Computed values

In-Ga-Zn oxide (amorphous, 3:1:1 metal atomic ratio), O atom (bonded to 2 In, 1 Ga and 1 Zn; 3.39 Å from the defect) at an O vacancy (charge 0; the missing O was bonded to 3 In; nearest metals In at 1.9 Å, In at 1.9 Å, In at 2.0 Å, Ga at 3.5 Å and In at 3.8 Å) | LAK on r²SCAN geometries (remark: such values missed their lab check; a learned potential made the glass) | quadrupole coupling C_Q of ¹⁷O: 2.70 MHz
amorphous In-Ga-Zn oxide (In:Ga:Zn = 1:2:1), O atom (bonded to 2 Ga and 1 Zn; 3.11 Å from the defect) at an O vacancy holding two H (charge +2; as one H on metal and a hydroxyl; the missing O was bonded to 1 Ga and 3 Zn; nearest metals Zn at 1.8 Å, Zn at 1.9 Å, Zn at 2.1 Å, Ga at 2.4 Å and In at 3.4 Å) | r2SCAN meta-GGA (remark: such values missed their lab check; a learned potential made the glass) | quadrupole coupling C_Q of ¹⁷O: -5.31 MHz | field-gradient asymmetry η: 0.78
In-Ga-Zn oxide (amorphous, 10:1:1 metal atomic ratio), O atom (bonded to 3 In and 1 Zn at 2.11 to 2.24 Å), undefected host, quenched structure no. 1 | HSE06 on r²SCAN geometries (remark: such values missed their lab check; a learned potential made the glass) | quadrupole coupling C_Q of ¹⁷O: 3.77 MHz
In-Ga-Zn oxide (amorphous, 2:3:1 metal atomic ratio), O atom (bonded to 1 In, 1 Ga and 1 Zn; 3.83 Å from the defect) at an O vacancy holding one H (charge -1; as H on metal; the missing O was bonded to 2 In, 1 Ga and 1 Zn; nearest metals In at 1.5 Å, In at 1.8 Å, In at 2.6 Å, In at 2.8 Å and Ga at 3.4 Å) | LAK on r²SCAN geometries (remark: such values missed their lab check; a learned potential made the glass; metals trap two of the electrons, and in HSE06 such forms are almost never as stable as charge +1) | quadrupole coupling C_Q of ¹⁷O: -4.48 MHz
amorphous indium-zinc oxide (5:1 In:Zn), O atom (bonded to 2 In and 1 Zn at 1.93 to 2.03 Å), undefected host, quenched structure no. 1 | LAK on r²SCAN geometries (remark: such values missed their lab check; a learned potential made the glass) | quadrupole coupling C_Q of ¹⁷O: 4.79 MHz
amorphous InGaZnO<sub>4</sub> with a low mass density of 5.53 g cm⁻³, O atom (bonded to 1 In, 1 Ga and 2 Zn; 2.64 Å from the defect) at an O vacancy holding two H (charge +2; as one H on metal and a hydroxyl; the missing O was bonded to 2 In and 1 Zn; nearest metals In at 2.1 Å, In at 2.1 Å, Zn at 2.6 Å, Zn at 3.6 Å and Zn at 3.6 Å) | r2SCAN meta-GGA (remark: such values missed their lab check; a learned potential made the glass) | quadrupole coupling C_Q of ¹⁷O: 2.47 MHz | field-gradient asymmetry η: 0.51
In-Ga-Zn oxide (amorphous, 2:1:1 metal atomic ratio), O atom (neighbours Zn at 1.89 Å (which has 4 O), Zn at 1.96 Å (4 O), In at 2.09 Å (5 O), Zn at 2.19 Å (5 O); 2.5 Å from the defect) at an O vacancy (charge +2; the missing O was bonded to 3 In and 1 Zn; nearest metals In at 2.1 Å, In at 2.4 Å, Zn at 2.5 Å, In at 2.8 Å and Zn at 3.1 Å) | r2SCAN meta-GGA (remark: such values missed their lab check; a learned potential made the glass; includes a lasting rearrangement of the glass) | quadrupole coupling C_Q of ¹⁷O: 2.85 MHz | field-gradient asymmetry η: 0.65
In-Ga-Zn oxide (amorphous, 2:1:2 metal atomic ratio), O atom (bonded to 3 In and 1 Zn; 2.68 Å from the defect) at an O vacancy holding two H (charge 0; as two H on metals; the missing O was bonded to 3 In and 1 Ga; nearest metals Ga at 1.9 Å, In at 2.3 Å, In at 2.6 Å, In at 2.6 Å and Ga at 3.3 Å) | HSE06 on r²SCAN geometries (remark: such values missed their lab check; a learned potential made the glass) | quadrupole coupling C_Q of ¹⁷O: -1.99 MHz
amorphous Ga-Zn oxide (Ga:Zn = 1:2), O atom (bonded to 1 Ga and 3 Zn at 1.82 to 2.40 Å), defect-free, quenched sample 1 | r²SCAN with semicore states (remark: such values missed their lab check; a learned potential made the glass) | quadrupole coupling C_Q of ¹⁷O: 3.45 MHz
amorphous indium-zinc oxide (1:5 In:Zn), O atom (bonded to 4 Zn; 2.98 Å from the defect) at interstitial H (charge +1; as a hydroxyl; nearest metals Zn at 2.5 Å, Zn at 2.5 Å, Zn at 2.6 Å, Zn at 2.7 Å and Zn at 2.8 Å) | HSE06 on r²SCAN geometries (remark: such values missed their lab check; a learned potential made the glass; includes a lasting rearrangement of the glass; the sign means little, as η is near 1) | quadrupole coupling C_Q of ¹⁷O: 1.85 MHz
amorphous Ga-Zn oxide (Ga:Zn = 1:1), O atom (bonded to 1 Ga and 2 Zn; 2.80 Å from the defect) at an O vacancy holding one H (charge +1; as H on metal; the missing O was bonded to 2 Ga and 2 Zn; nearest metals Zn at 1.6 Å, Zn at 1.9 Å, Ga at 3.1 Å, Zn at 3.1 Å and Ga at 3.2 Å) | LAK on r²SCAN geometries (remark: such values missed their lab check; a learned potential made the glass; includes a lasting rearrangement of the glass) | quadrupole coupling C_Q of ¹⁷O: 5.21 MHz
a-In<sub>2</sub>O<sub>3</sub>, O atom (bonded to 4 In; 2.83 Å from the defect) at interstitial H (charge +1; as a hydroxyl; nearest metals In at 2.6 Å, In at 2.6 Å, In at 2.7 Å, In at 3.1 Å and In at 3.3 Å) | HSE06 on r²SCAN geometries (remark: such values missed their lab check; a learned potential made the glass) | quadrupole coupling C_Q of ¹⁷O: -3.02 MHz